DFT results

Calculations on monoclinic TiMo3S4Se2Te2 (space group No. 8) with r2SCAN+D3(BJ)-ATM (remark: doubtful: it includes the strain energy of another functional's geometry) yield a mixing energy relative to Mo2S2SeTe and Ti2S2SeTe in the Pm structure of 37.99 meV/atom.